La3ZnGe3 [Imm2]
functional: r2SCAN
La 5d contribution to N(E$_F$) in states per eV per La atom: 0.71
La 4f contribution to N(E$_F$) in states per eV per La atom: 0.062
Zn 3d contribution to N(E$_F$) in states per eV per Zn atom: 0.010
Ge 4s contribution to N(E$_F$) in states per eV per Ge atom: 0.024
Ge 4p contribution to N(E$_F$) in states per eV per Ge atom: 0.11

Zr3Pd2CuAl3 [P-62m]
functional: r2SCAN
Zr 4d contribution to N(E$_F$) in states per eV per Zr atom: 0.90
Pd 4d contribution to N(E$_F$) in states per eV per Pd atom: 0.24
Cu 3d contribution to N(E$_F$) in states per eV per Cu atom: 0.11
Al 3p contribution to N(E$_F$) in states per eV per Al atom: 0.21

CuSe$_2$Zn [R3m]
functional: r2SCAN
Cu 3d contribution to N(E$_F$) in states per eV per Cu atom: 0.57
Zn 3d contribution to N(E$_F$) in states per eV per Zn atom: 0.024
Se 4p contribution to N(E$_F$) in states per eV per Se atom: 0.58

Ba$_2$PtSi [P2$_1$/m]
functional: r2SCAN
Ba 5d contribution to N(E$_F$) in states per eV per Ba atom: 0.51
Pt 5d contribution to N(E$_F$) in states per eV per Pt atom: 0.20
Si 3p contribution to N(E$_F$) in states per eV per Si atom: 0.35

AlMnAg2Se4 [I-4]
functional: r2SCAN+rVV10
Ag 4d contribution to N(E$_F$) in states per eV per Ag atom: 0.25
Mn 3d contribution to N(E$_F$) in states per eV per Mn atom: 0.37
Al 3p contribution to N(E$_F$) in states per eV per Al atom: 0.028
Se 4p contribution to N(E$_F$) in states per eV per Se atom: 0.57

MgP$_2$Pd$_4$ [Cmmm]
functional: r2SCAN
Pd 4d contribution to N(E$_F$) in states per eV per Pd atom: 0.25
P 3p contribution to N(E$_F$) in states per eV per P atom: 0.37

Rb2CuCrS4 [Fddd]
functional: r2SCAN+rVV10
Cu 3d contribution to N(E$_F$) in states per eV per Cu atom: 0.21
Cr 3d contribution to N(E$_F$) in states per eV per Cr atom: 1.73
S 3p contribution to N(E$_F$) in states per eV per S atom: 0.44

Ga$_5$Ir$_6$Zn [Immm]
functional: r2SCAN
Ir 5d contribution to N(E$_F$) in states per eV per Ir atom: 0.19
Zn 3d contribution to N(E$_F$) in states per eV per Zn atom: 0.007
Ga 4s contribution to N(E$_F$) in states per eV per Ga atom: 0.033
Ga 4p contribution to N(E$_F$) in states per eV per Ga atom: 0.054

La$_2$Ru$_3$ [Cmce]
functional: r2SCAN
La 5d contribution to N(E$_F$) in states per eV per La atom: 0.25
La 4f contribution to N(E$_F$) in states per eV per La atom: 0.028
Ru 4d contribution to N(E$_F$) in states per eV per Ru atom: 0.50

Au$_3$Pt [C2/m]
functional: r2SCAN
Pt 5d contribution to N(E$_F$) in states per eV per Pt atom: 0.51
Au 5d contribution to N(E$_F$) in states per eV per Au atom: 0.12

Ag$_2$Ge$_2$Pr [I4/mmm]
functional: r2SCAN
Pr 5d contribution to N(E$_F$) in states per eV per Pr atom: 0.41
Ag 4d contribution to N(E$_F$) in states per eV per Ag atom: 0.046
Ge 4s contribution to N(E$_F$) in states per eV per Ge atom: 0.020
Ge 4p contribution to N(E$_F$) in states per eV per Ge atom: 0.22

Ba$_2$OSiSr [P4/mmm]
functional: r2SCAN+rVV10
Ba 5d contribution to N(E$_F$) in states per eV per Ba atom: 0.023
Sr 4d contribution to N(E$_F$) in states per eV per Sr atom: 0.015
Si 3p contribution to N(E$_F$) in states per eV per Si atom: 0.024
O 2p contribution to N(E$_F$) in states per eV per O atom: 0.00

Rh$_2$Sn$_4$Sr [Pnma]
functional: r2SCAN
Sr 4d contribution to N(E$_F$) in states per eV per Sr atom: 0.22
Rh 4d contribution to N(E$_F$) in states per eV per Rh atom: 0.32
Sn 5s contribution to N(E$_F$) in states per eV per Sn atom: 0.042
Sn 5p contribution to N(E$_F$) in states per eV per Sn atom: 0.25

Ni4Rh5 [I4/mmm]
functional: r2SCAN
Ni 3d contribution to N(E$_F$) in states per eV per Ni atom: 0.90
Rh 4d contribution to N(E$_F$) in states per eV per Rh atom: 0.96

MgRh$_2$Sn [Fm$\bar{3}$m]
functional: r2SCAN
Rh 4d contribution to N(E$_F$) in states per eV per Rh atom: 0.55
Sn 5s contribution to N(E$_F$) in states per eV per Sn atom: 0.018
Sn 5p contribution to N(E$_F$) in states per eV per Sn atom: 0.33

As$_4$NiRh$_3$Sr$_2$ [P$\bar{4}$m2]
functional: r2SCAN
Sr 4d contribution to N(E$_F$) in states per eV per Sr atom: 0.37
Ni 3d contribution to N(E$_F$) in states per eV per Ni atom: 0.91
Rh 4d contribution to N(E$_F$) in states per eV per Rh atom: 0.73
As 4s contribution to N(E$_F$) in states per eV per As atom: 0.056
As 4p contribution to N(E$_F$) in states per eV per As atom: 0.42

Al$_3$MgY$_2$Zn$_4$ [P$\bar{4}$m2]
functional: r2SCAN
Y 4d contribution to N(E$_F$) in states per eV per Y atom: 0.78
Zn 3d contribution to N(E$_F$) in states per eV per Zn atom: 0.010
Al 3p contribution to N(E$_F$) in states per eV per Al atom: 0.28

InScSn$_2$ [P4/mmm]
functional: r2SCAN
Sc 3d contribution to N(E$_F$) in states per eV per Sc atom: 0.91
In 5s contribution to N(E$_F$) in states per eV per In atom: 0.081
In 5p contribution to N(E$_F$) in states per eV per In atom: 0.26
Sn 5s contribution to N(E$_F$) in states per eV per Sn atom: 0.075
Sn 5p contribution to N(E$_F$) in states per eV per Sn atom: 0.32

BaIr$_5$Si$_3$ [Cmcm]
functional: r2SCAN
Ba 5d contribution to N(E$_F$) in states per eV per Ba atom: 0.36
Ir 5d contribution to N(E$_F$) in states per eV per Ir atom: 0.69
Si 3p contribution to N(E$_F$) in states per eV per Si atom: 0.27

AgHfSc [Cmcm]
functional: r2SCAN
Sc 3d contribution to N(E$_F$) in states per eV per Sc atom: 1.05
Hf 5d contribution to N(E$_F$) in states per eV per Hf atom: 0.75
Ag 4d contribution to N(E$_F$) in states per eV per Ag atom: 0.071

AgBa$_2$Ga$_4$In$_3$ [P$\bar{4}$m2]
functional: r2SCAN
Ba 5d contribution to N(E$_F$) in states per eV per Ba atom: 0.36
Ag 4d contribution to N(E$_F$) in states per eV per Ag atom: 0.067
In 5s contribution to N(E$_F$) in states per eV per In atom: 0.018
In 5p contribution to N(E$_F$) in states per eV per In atom: 0.21
Ga 4s contribution to N(E$_F$) in states per eV per Ga atom: 0.054
Ga 4p contribution to N(E$_F$) in states per eV per Ga atom: 0.36

PbS$_3$U [Pnma]
functional: r2SCAN+rVV10
Pb 6s contribution to N(E$_F$) in states per eV per Pb atom: 0.002
Pb 6p contribution to N(E$_F$) in states per eV per Pb atom: 0.024
U 6d contribution to N(E$_F$) in states per eV per U atom: 0.13
U 5f contribution to N(E$_F$) in states per eV per U atom: 1.73
S 3p contribution to N(E$_F$) in states per eV per S atom: 0.052

La$_2$RuSn$_4$ [Amm2]
functional: r2SCAN
La 5d contribution to N(E$_F$) in states per eV per La atom: 0.72
La 4f contribution to N(E$_F$) in states per eV per La atom: 0.11
Ru 4d contribution to N(E$_F$) in states per eV per Ru atom: 1.32
Sn 5s contribution to N(E$_F$) in states per eV per Sn atom: 0.062
Sn 5p contribution to N(E$_F$) in states per eV per Sn atom: 0.42

LaIrPdP2 [P4/nmm]
functional: r2SCAN
La 5d contribution to N(E$_F$) in states per eV per La atom: 0.31
La 4f contribution to N(E$_F$) in states per eV per La atom: 0.084
Ir 5d contribution to N(E$_F$) in states per eV per Ir atom: 0.26
Pd 4d contribution to N(E$_F$) in states per eV per Pd atom: 0.32
P 3p contribution to N(E$_F$) in states per eV per P atom: 0.27